Computed values

GaIn4As5 (Cm) by MACE-MPA-0 (machine-learned potential) -> ΔHf -0.26 eV atom⁻¹
MgBeHg2Te4 (I-42m) by DFT (PBEsol) -> ΔHf -0.35 eV atom⁻¹